Formula & Case & Method & Remark & log10 of the net rate per site in s⁻¹ at 150 °C, ignoring competing reactions & log10 of the net rate per site in s⁻¹ at 250 °C, ignoring competing reactions & log10 of the net rate per site in s⁻¹ at 350 °C, ignoring competing reactions \\
\hline
amorphous SiO$_2$ with 4.1 OH per 100 Å² of surface & reaction O-H* + Ru(acac)2(CO)2 → O-Ru(acac)(CO)2* + Hacac (Ru(acac)2(CO)2 = bis(acetylacetonato)dicarbonylruthenium) at a full inhibitor layer of acetic acid (bound by AcOH + OH* → C2H3O2* + H2O; 3.4 per nm²), less one molecule per cell,, 1.45 nm² cell, gas at 10 Pa & transition-state theory on optB88-vdW//r²SCAN+rVV10 & not checked against measurements; one patch of a glass that a learned potential made; the slab has a lower form; with estimated vibrations & -4.7 & -4.4 & -4.3 \\